Simulation summary

| Compound | System | Theory | Remark | NQCC C_Q for Ga-71 [MHz] |
|---|---|---|---|---|
| non-crystalline InGaZnO4 formed by cooling at 3 kelvin per picosecond | Ga atom (bonded to 4 O; 2.76 Å from the defect) at an O vacancy holding two H (charge 0; as two H on metals; the missing O was bonded to 1 In, 1 Ga and 1 Zn; nearest metals Zn at 2.1 Å, In at 2.1 Å, Zn at 2.7 Å, Ga at 3.0 Å and Ga at 3.1 Å) | HSE06 on r²SCAN geometries | such values missed their lab check; a learned potential made the glass | 29.2 |